Simulation summary

Crystal  Space group  System  Method  Remark  Surface energy per unit area [J m-2]
(110) AuSbTe surface  C2/c  -  r²SCAN+rVV10  -  0.4
TaTc  Pm-3m  (211) surface  r2SCAN  -  3.4
PbSn2GeTe4  Cm  (201) surface  r²SCAN+rVV10  -  0.4
(010) Cu₈Al₂Si surface  C2/m  -  r2SCAN  -  1.6
AlRe3O12  R3m  (11-20) surface  r2SCAN  perhaps lowered by a distortion  0.3
(001) Zr₅N₄ surface  Cmmm  -  r2SCAN  -  1.6
(221) Ta₂VB₂ surface  P4/mbm  -  r2SCAN  -  3.8
Mg4CuAg3Sb4  I-4c2  (001) surface  r²SCAN+rVV10  -  0.6